Calculated properties

r2SCAN on HSE06 geometries predicts that an Ag-for-Ga substitution in monoclinic indium gallium zinc oxide (InGaZnO4) in P2/m, no. 10 (Ga and Zn ordered in rows, charge -1, spin 1/2, about Cs symmetry, nucleus: O with 1 Ga at 1.90 Å, 2 Zn at 2.02 Å and 1 Ag at 2.15 Å, 2.15 Å from the atom with the most spin) (remark: the sign means little, as η is near 1) has a CQ(¹⁷O) of 1.42 MHz.
transition-state theory on rev-vdW-DF2//r2SCAN+rVV10 predicts that the reaction [C2H3O2]* + WF6 → F* + [C2H3O2]WF5 at a full inhibitor layer of acetic acid (bound by AcOH + OH* → C2H3O2* + H2O; 3.4 per nm²) on amorphous SiO2 with 4.1 OH/nm² (1.45 nm² surface unit cell, gas-phase pressure of 10 Pa) (remark: not checked against measurements; an unconfirmed saddle; one patch of a glass that a learned potential made; the slab has a lower form; with estimated vibrations) has an Arrhenius activation energy of the reaction from the adsorbed state at 400 °C of 1.39 eV, a log10(k/s⁻¹) from the adsorbed state at 400 °C of 0.2, a log10 of the reverse rate constant in s⁻¹ at 400 °C of -2.0 and a log10 of the probability of reaction per gas-surface collision at 400 °C of -13.9.